Computed values

[r2SCAN] Ti5Si3 [P63/mcm], Ag substituting for Si, 1 in 12: near-Fermi-level density of states (DOS, window half-width ≈ 0.4 eV) = 0.701 states/eV per atom
[BEEF-vdW] La2Ir4GaAs3 [P-4m2], neutral As vacancy (5-fold site), 30-atom cell: near-Fermi-level density of states (DOS, window half-width ≈ 0.4 eV) = 0.534 states/eV per atom
[vdW-DF3-opt1] NbAl8 [C2/m], close pair: near-Fermi-level density of states (DOS, window half-width ≈ 0.4 eV) = 0.474 states/eV per atom
[optPBE-vdW] Ba3Zn4Si4 [Immm], neutral Zn vacancy (3-fold site), 33-atom cell: near-Fermi-level density of states (DOS, window half-width ≈ 0.4 eV) = 0.381 states/eV per atom
[rSCAN] C11b Cr2Al [I4/mmm], Hf incorporated on the Al sublattice (HfAl), 1 of 9 replaced: near-Fermi-level density of states (DOS, window half-width ≈ 0.4 eV) = 0.720 states/eV per atom
[LDA] Pd-Au-Cu compound Pd2AuCu3 [P4/mmm]: near-Fermi-level density of states (DOS, window half-width ≈ 0.4 eV) = 0.380 states/eV per atom
[r2SCAN+SOC] niobium palladium silicide (Nb2PdSi2) [P4/mbm], Hf incorporated on the Nb sublattice (HfNb), 1 of 12 replaced: near-Fermi-level density of states (DOS, window half-width ≈ 0.4 eV) = 0.509 states/eV per atom
[HSE06] Rh-Ag-Cu-Al compound RhAgCu5Al [Pmm2]: near-Fermi-level density of states (DOS, window half-width ≈ 0.4 eV) = 0.298 states/eV per atom
[optB88-vdW] La-Sn compound La4Sn3 [I-43d], Ca incorporated on the La sublattice (CaLa), 6.25% Ca doping (remark: doubtful): near-Fermi-level density of states (DOS, window half-width ≈ 0.4 eV) = 0.717 states/eV per atom
[HSE06] B2 VRu, Ni incorporated on the vanadium sublattice (Ni_V), 1 of 16 replaced: near-Fermi-level density of states (DOS, window half-width ≈ 0.4 eV) = 0.769 states/eV per atom
[HSE06] magnesium vanadium indium sulfide (Mg2VIn3S8) [R-3m], neutral vanadium self-interstitial, 28-site supercell: near-Fermi-level density of states (DOS, window half-width ≈ 0.4 eV) = 0.030 states/eV per atom, spin polarization P close to the Fermi level = 6.86 %, net spin magnetisation per cell = 7 Bohr magnetons, largest local magnetic moment (spin contribution) = 2.457 Bohr magnetons
[optB86b-vdW] NbWSi3C5 [P3m1], B substituting for C (site 4 of 5), 1 in 20: near-Fermi-level density of states (DOS, window half-width ≈ 0.4 eV) = 0.295 states/eV per atom
[PBEsol] Y4As3Te [P63/mmc], Cl incorporated on the Te sublattice (ClTe), 1 of 6 replaced: near-Fermi-level density of states (DOS, window half-width ≈ 0.4 eV) = 0.277 states/eV per atom
[HISS] Ni-Au-In compound Ni3Au2In2 [R-3m]: near-Fermi-level density of states (DOS, window half-width ≈ 0.4 eV) = 0.354 states/eV per atom
[HSEsol] yttrium platinum germanide (YPt2Ge) [Pnma], In incorporated on the Ge sublattice (InGe), 1 of 8 replaced: near-Fermi-level density of states (DOS, window half-width ≈ 0.4 eV) = 0.266 states/eV per atom
[rev-vdW-DF2] 1T-silicon ditelluride: near-Fermi-level density of states (DOS, window half-width ≈ 0.4 eV) = 0.507 states/eV per atom
[OFR2] fcc copper, Ga at a substitutional site (GaCu), 1 of 27 replaced: near-Fermi-level density of states (DOS, window half-width ≈ 0.4 eV) = 0.284 states/eV per atom
[PBEsol] strontium manganese bismuth oxide (Sr2MnBiO6) [C2/m]: near-Fermi-level density of states (DOS, window half-width ≈ 0.4 eV) = 0.210 states/eV per atom, spin polarization P close to the Fermi level = 17.39 %, largest local magnetic moment (spin contribution) = 2.753 Bohr magnetons
[PBEsol] L12 Cu3Zn, Li incorporated on the Cu sublattice (LiCu), 1 of 24 replaced: near-Fermi-level density of states (DOS, window half-width ≈ 0.4 eV) = 0.279 states/eV per atom
[r2SCAN] Ti2Pd2Au2InAl [P-4m2]: near-Fermi-level density of states (DOS, window half-width ≈ 0.4 eV) = 0.550 states/eV per atom
[r2SCAN+rVV10] Sr-Zn-In-Al compound Sr2Zn3InAl4 [C222], Li incorporated on the Zn sublattice (LiZn) (4-fold site), 1 of 9 replaced: near-Fermi-level density of states (DOS, window half-width ≈ 0.4 eV) = 0.304 states/eV per atom
[PBEsol] Mn-Fe-Ni compound MnFe5Ni6 [P4/mmm], Co incorporated on the Ni sublattice (CoNi) (site 1 of 3), 16.7% Co doping (remark: doubtful: it relaxed to a cell whose proportions differ from the given one's by over 8%): near-Fermi-level density of states (DOS, window half-width ≈ 0.4 eV) = 1.091 states/eV per atom, spin polarization P close to the Fermi level = -3.82 %, net spin magnetisation per cell = 17.45 Bohr magnetons, largest local magnetic moment (spin contribution) = 2.556 Bohr magnetons
[PBEsol] LuCo2Ge2 [I4/mmm], Ga substituting for Ge, 1 in 10: near-Fermi-level density of states (DOS, window half-width ≈ 0.4 eV) = 0.627 states/eV per atom
[r2SCAN+rVV10] Ti-V-Mn compound TiV2Mn [Immm]: near-Fermi-level density of states (DOS, window half-width ≈ 0.4 eV) = 0.967 states/eV per atom